Simulation summary

Formula	Case	Theory	Remark	Share of the named motion in the band [%]
amorphous InGaZnO4 with 6.9 OH per nm²	band of the wag of SiH2 bonded to two O (mixed with the antisymmetric Si-O stretch of O bonded to Ga and Si; one mode per cell) at the reacting site after the step O-H* + O-SiH3* → (O)2SiH2* + H2 (earlier: SiH3(NiPr2) binds at O-H and loses NiPr2 as HNiPr2), 1.2 nm² cell	r2SCAN+rVV10	one small patch, and a learned potential made the glass; the product may have lower forms	54
α-cristobalite SiO2(101) with 4.9 single silanols per nm²	band of the bend of OH bonded to Si (mixed with the motion of the slab's own bonds; 2 modes per cell) at the reacting site after the step O-MoCl4* + BEt3 → O-MoEtCl3* + BEt2Cl (earlier: MoCl5 binds at O-H and loses Cl as HCl), 1.6 nm² cell	r2SCAN+rVV10	the product may have lower forms; less sure, as it couples to atoms that were held	71
half a monolayer of O in threefold-hollow sites on Mo(110), 2×1	band of the rock of CH3 bonded to N (mixed with the antisymmetric N-C stretch of CH3 bonded to N; the 4th highest in wavenumber of 4 such; one mode per cell) at the reacting site after the step SiMe3(NMe2) → SiMe3* + NMe2*, 1.1 nm² supercell	r2SCAN+rVV10	the product may have lower forms	48
(0001) surface of β-Si$_3$N$_4$ bearing 6.0 NH$_2$ and 6.0 NH per square nanometer	band of the rock of NH2 bonded to Si (mixed with the wag of NH2 bonded to Hf and Si; the highest in wavenumber of 3 such; one mode per cell) at the reacting site after the step N-HfCl(NH2)2* + NH3 → N-Hf(NH2)3* + HCl (earlier: HfCl4 binds at N-H and loses Cl as HCl, then NH3 replaces the grafted group's Cl with NH2, releasing HCl (twice)), 1.5 nm² supercell	r2SCAN+rVV10	the product may have lower forms	55
amorphous HfO$_2$ with 6.7 OH/nm²	band of the rock of CH3 bonded to Si (the highest in wavenumber of 3 such; 3 modes per cell) at the reacting site after the step O-H* + SiMe3(NMe2) → O-SiMe3* + HNMe2, 1.2 nm² supercell	r2SCAN+rVV10	one small patch, and a learned potential made the glass; the product may have lower forms	76
Si(100)-(2×1):H with one H bonded to each Si of every dimer	band of the skeletal bend at C bonded to three C and N (mixed with the motion of the slab's own bonds; the lower in wavenumber of 2 such; 3 modes per cell) at the reacting site after the step Si-H* + Mo(NtBu)2(NMe2)2 → Si-Mo(NtBu)2(NMe2)* + HNMe2, 1.2 nm² supercell	r2SCAN+rVV10	the product may have lower forms	23
Si$_{0.5}$Ge$_{0.5}$(100) in which the dimer Si carries OH and the dimer Ge carries H, alternating sides along the row	band of the Si-O stretch of OH bonded to Si (mixed with the bend of OH bonded to Si; motion of the slab's own bonds; the lower in wavenumber of 2 such; 4 modes per cell), 1.2 nm² supercell	r2SCAN+rVV10	one random arrangement of the alloy	55